{"formula": "CrWN2", "sg": "P-6m2", "case": "-0.5% biaxial strain in the (0001) plane", "xc": "DFT-PBEsol", "net spin moment [μB/atom]": 0.09}
{"formula": "CdSnH3F3", "sg": "Pmmm", "xc": "DFT-PBEsol", "average DOS within approximately ±0.2 eV of the Fermi level [states/eV per atom]": 0.117}
{"formula": "SnSi2O6", "sg": "C222", "xc": "DFT-PBEsol", "theoretical min. direct gap [eV]": 3.294}
{"formula": "TiNb2N3", "sg": "Immm", "case": "-1% uniaxial strain along [001]", "xc": "DFT-PBE", "atomic volume [Å³ per atom]": 10.4}